- MgHg<sub>4</sub>SeTe<sub>4</sub>(100) surface (Imm2, orthorhombic), 6.8 Å thin film: MGGAC electron affinity 3.86 eV
- Ti<sub>2</sub>In (I4/mmm, tetragonal), Zr substitutional on Ti, 1-in-18 replacement: HSE06 hybrid DFT (remark: doubtful: it relaxed to a cell whose proportions differ from the given one's by over 8%) substitutional energy -0.08 eV
- InAl<sub>5</sub>AsSb<sub>5</sub> (P3m1, trigonal): DD-r²SCANH calculated width of the largest electronic gap close to E<sub>F</sub> 1.275 eV, calculated occupied-unoccupied gap 1.275 eV
- BaIrGeO<sub>6</sub> (P312, trigonal): r2SCAN meta-GGA (remark: not the ground state) lattice constant a 5.110 angstrom, unit cell dimension c 5.805 angstrom, density 6.300 g/cc, average nearest-neighbor distance 1.993 angstrom, smallest interatomic separation 1.904 angstrom